DFT results

lead tin selenide PbSnSe<sub>2</sub> in R-3m, (11-20) slab, thickness t = 4.3 Å | PET-OMAD-S (machine-learned potential) | E<sub>surf</sub>: 0.24 J m-2
NiCu3 in Pmmm, (110) surface, 4.1 Å film | DFT (PBEsol) | E<sub>surf</sub>: 1.79 J m-2
trigonal tellurium(0001) in P3<sub>1</sub>21, thickness t = 6.0 Å | DFT (PBE) | E<sub>surf</sub>: 0.19 J m-2
thorium dodecaboride(001) in Fm-3m, thickness t = 3.8 Å | r2SCAN+SOC (remark: doubtful: it includes the strain energy of another functional's geometry) | E<sub>surf</sub>: 3.39 J m-2
copper chromium diselenide(11-20) in R3m, thickness t = 5.5 Å | MACE-MPA-0 (machine-learned potential) | E<sub>surf</sub>: 0.45 J m-2
rhombohedral antimony(11-20), thickness t = 10.9 Å | DFT (PBE) | E<sub>surf</sub>: 0.37 J m-2
anti-Ruddlesden-Popper Sr4Sb2O in I4/mmm, (100) surface, 12.3 Å film | DFT (PBEsol) | E<sub>surf</sub>: 0.82 J m-2
InGaPSb(11-20) in P3m1, thickness t = 8.5 Å | SevenNet-0 (machine-learned potential) | E<sub>surf</sub>: 0.24 J m-2
FeAl in Pm-3m, (110) surface, 10.2 Å film | PBE+rVV10L (remark: doubtful: it includes the strain energy of another functional's geometry) | E<sub>surf</sub>: 2.22 J m-2
rutile germanium dioxide(100), thickness t = 11.1 Å | DFT (PBE) (remark: doubtful: it includes the strain energy of another functional's geometry) | E<sub>surf</sub>: 0.80 J m-2
NbP in I41md, (110) surface, 10.6 Å film | PET-OMAD-S (machine-learned potential) | E<sub>surf</sub>: 2.38 J m-2
CuPt-ordered Ga<sub>2</sub>PAs(11-20) in R3m, thickness t = 3.9 Å | SevenNet-0+D3(BJ) (machine-learned potential) | E<sub>surf</sub>: 0.76 J m-2